Computed values

Within r2SCAN+rVV10, monolayer NbOFCl in the NbOI$_{2}$ structure with alternating Cl and F bridges and metal–metal dimers across the Cl bridges (coherent P → −P switching at fixed lattice parameters, s the all-atom path length) (remark: not checked against measurements) is found to have a polar displacement of the metals along the metal-oxygen chain axis at s = 0.04 Å of 0.10 angstrom, a polar displacement of the metals along the metal-oxygen chain axis at s = 0.08 Å of 0.08 angstrom, a polar displacement of the metals along the metal-oxygen chain axis at s = 0.12 Å of 0.06 angstrom, a polar displacement of the metals along the metal-oxygen chain axis at s = 0.2 Å of 0.01 angstrom and a polar displacement of the metals along the metal-oxygen chain axis at s = 0.26 Å of 0.00 angstrom.